With r2SCAN molecular dynamics, we obtain for the recoil ejection of Mo from the surface of initially bare Mo(100), then modified (added S: 2.5 per nm²) (kick along the outward normal to the Mo atom, which has 9 Mo-Mo and 1 Mo-S bonds to the surface and lies 0.98 Å below the highest atom, 0.79 nm² cell at 0 K, one trajectory after a recoil of 7.046 eV) a normal kinetic energy of the Mo atom at 15.13 fs of 5.85 eV, a normal kinetic energy of the Mo atom at 31.7 fs of 4.45 eV, a normal kinetic energy of the Mo atom at 47.5 fs of 3.37 eV, a normal kinetic energy of the Mo atom at 69.68 fs of 2.31 eV, a normal kinetic energy of the Mo atom at 95.03 fs of 1.55 eV and a normal kinetic energy of the Mo atom at 124.76 fs of 1.04 eV.